DFT results

- GeBiSbTe₄, two-dimensional (2D) nanosheet, uniaxial strain of +2% in the sheet plane, transverse to the shortest primitive vector: PET-MAD-S 1.6 (machine-learned potential) E_strained − E_unstrained 1.945 meV per atom, in-plane uniaxial stress (+ tensile, − compressive) 1.369 N/m
- titanium vanadium oxide (Ti₃VO₈) (space group Immm, orthorhombic), +0.5% uniaxial deformation along [010]: CHGNet 0.3.0 (machine-learned potential) E_strained − E_unstrained 0.246 meV per atom, σ_uniaxial (tensile > 0) 1.421 GPa
- ordered In₀.₅Al₀.₅Sb (space group P3m1, trigonal), strained +1.8% in shear between [112̄0] and [0001]: DFT (PBEsol) E_strained − E_unstrained 0.619 meV per atom, shear stress τ 0.345 GPa
- 2H-WSe2 (space group P63/mmc), -2% biaxial strain in the (0001) plane: optB88-vdW E_strained − E_unstrained 11.94 meV per atom, mean biaxial stress (tension positive) -4.635 GPa
- ZrGeSi2O8 (space group C2), -1.5% biaxial strain in the (100) plane: SevenNet-0 (machine-learned potential) E_strained − E_unstrained 0.596 meV per atom, mean biaxial stress (tension positive) -0.308 GPa
- Ru-Fe-Pd compound RuFe₂Pd (space group P4/mmm, tetragonal), (100) plane strained biaxially by +1.5%, remaining dimensions unchanged: MACE-MPA-0 (machine-learned potential) (remark: not the ground state) E_strained − E_unstrained 6.230 meV per atom, mean biaxial stress (tension positive) 4.719 GPa
- silver indium telluride (AgInTe₂) (space group P4̄m2, tetragonal), strained +3.6% in shear between [001] and [110]: PBEsol+D3 E_strained − E_unstrained 2.116 meV per atom, shear stress τ 0.587 GPa
- zinc-blende InAs (space group F-43m), -3% biaxial strain in the (001) plane: SevenNet-l3i5+D3(BJ) (machine-learned potential) E_strained − E_unstrained 10.87 meV per atom, mean biaxial stress (tension positive) -2.088 GPa
- ordered W₀.₇₅Mo₀.₂₅O₃ (space group P4/mmm, tetragonal), (001) plane strained biaxially by -0.5%: DFT (PBEsol) E_strained − E_unstrained 1.809 meV per atom, mean biaxial stress (tension positive) -3.490 GPa
- Sr2AsH (space group P4/mmm), -1% biaxial strain in the (001) plane: PET-OMAD-S (machine-learned potential) E_strained − E_unstrained 1.704 meV per atom, mean biaxial stress (tension positive) -1.077 GPa
- hafnium titanium vanadium oxide (Hf₂TiVO₈) (space group P2/m, monoclinic), strained +1.5% in shear between [001] and [010]: SevenNet-0 (machine-learned potential) E_strained − E_unstrained 0.638 meV per atom, shear stress τ 1.175 GPa
- paraelectric LiNbO₃ (space group R3̄c, rhombohedral), (0001) plane strained biaxially by +3%, remaining dimensions unchanged: WC E_strained − E_unstrained 18.17 meV per atom, mean biaxial stress (tension positive) 8.311 GPa
- zinc-blende CdO, (110) plane strained biaxially by -2%: DFT (PBE) E_strained − E_unstrained 4.606 meV per atom, mean biaxial stress (tension positive) -2.053 GPa
- GeSSe, two-dimensional (2D) nanosheet, +1.6% in-plane biaxial strain: RPBE+D3 E_strained − E_unstrained 5.661 meV per atom, average in-plane stress (tensile positive) 1.514 N/m
- Co2Ni3Si10 (space group I4/mmm), -1.5% biaxial strain in the (001) plane: GFN1-xTB (tight binding) E_strained − E_unstrained 1.869 meV per atom, mean biaxial stress (tension positive) -0.881 GPa
- SbI₃ (space group P6₃, hexagonal), -3.6% uniaxial deformation along [112̄0], cell otherwise fixed: DFT-LDA (remark: doubtful) E_strained − E_unstrained 7.384 meV per atom, σ_uniaxial (tensile > 0) -1.804 GPa
- cadmium gallium oxide (Cd₃Ga₂O₆) (space group R3m, rhombohedral), -1.5% uniaxial deformation along [112̄0]: MACE-MPA-0 (machine-learned potential) E_strained − E_unstrained 0.416 meV per atom, σ_uniaxial (tensile > 0) -0.654 GPa
- Ba₂Sb₂O₅ (space group P2₁/c, monoclinic), (001) plane strained biaxially by +2%, remaining dimensions unchanged: DFT (PBE) E_strained − E_unstrained 5.927 meV per atom, mean biaxial stress (tension positive) 2.670 GPa
- ordered ZrS₀.₅SeTe₀.₅, two-dimensional (2D) nanosheet, +2% in-plane biaxial strain: DFT (PBEsol) E_strained − E_unstrained 6.507 meV per atom, average in-plane stress (tensile positive) 1.321 N/m
- ordered W₀.₈₇₅Mo₀.₁₂₅ (space group C2/m, monoclinic), (001) plane strained biaxially by +1%: PET-OMAD-S (machine-learned potential) E_strained − E_unstrained 4.370 meV per atom, mean biaxial stress (tension positive) 4.435 GPa
- PbGeCTe, two-dimensional (2D) nanosheet, +1% in-plane biaxial strain: SevenNet-0 (machine-learned potential) E_strained − E_unstrained 2.328 meV per atom, average in-plane stress (tensile positive) 1.517 N/m
- ordered In₀.₇₅Al₀.₂₅P₀.₅As₀.₅ (space group Pmm2, orthorhombic), (001) plane strained biaxially by +1.5%: DFT (PBE) E_strained − E_unstrained 3.074 meV per atom, mean biaxial stress (tension positive) 1.235 GPa
- Hf₂CN (space group R3̄m, rhombohedral), (112̄0) plane strained biaxially by +2%: PET-MAD-S 1.6 (machine-learned potential) E_strained − E_unstrained 14.19 meV per atom, mean biaxial stress (tension positive) 9.100 GPa
- TiSi3O8 (space group C2/m), +0.75% biaxial strain in the (010) plane: rigid-ion Morse (force field) E_strained − E_unstrained 1.175 meV per atom, mean biaxial stress (tension positive) 2.799 GPa
- wurtzite MgTe (space group P6₃mc, hexagonal), (0001) plane strained biaxially by -1%: r2SCAN meta-GGA E_strained − E_unstrained 1.535 meV per atom, mean biaxial stress (tension positive) -0.668 GPa
- ordered NaBr₀.₂₅Cl₀.₇₅ (space group Pm3̄m, cubic), (001) plane strained biaxially by +4.5%: r2SCAN+D3(BJ) E_strained − E_unstrained 21.31 meV per atom, mean biaxial stress (tension positive) 2.564 GPa
- Zn₃S₂Se (space group P3m1, trigonal), (0001) plane strained biaxially by +1.5%: PET-OMAD-S (machine-learned potential) E_strained − E_unstrained 4.037 meV per atom, mean biaxial stress (tension positive) 2.091 GPa
- Li2TaNbO6 (space group R3), +0.75% biaxial strain in the (10-10) plane: MACE-MPA-0 (machine-learned potential) E_strained − E_unstrained 0.557 meV per atom, mean biaxial stress (tension positive) 0.998 GPa
- Hf6TaNbC8 (space group C2/m), -3% biaxial strain in the (001) plane: r2SCAN meta-GGA (remark: doubtful) E_strained − E_unstrained 44.09 meV per atom
- VHfCN (space group R3m, rhombohedral), +2% uniaxial deformation along [11̄00], cell otherwise fixed: PET-OMat-S (machine-learned potential) E_strained − E_unstrained 5.711 meV per atom, σ_uniaxial (tensile > 0) 8.613 GPa
- δ-WN (space group P-6m2), +1.5% uniaxial strain along [11-20], other dimensions held: MACE-MPA-0 (machine-learned potential) E_strained − E_unstrained 5.174 meV per atom, σ_uniaxial (tensile > 0) 10.83 GPa
- tantalum niobium vanadium nitride (TaNbVN₃) (space group P3m1, trigonal), (0001) plane strained biaxially by +3.6%, remaining dimensions unchanged: SevenNet-0 (machine-learned potential) E_strained − E_unstrained 60.38 meV per atom, mean biaxial stress (tension positive) 23.24 GPa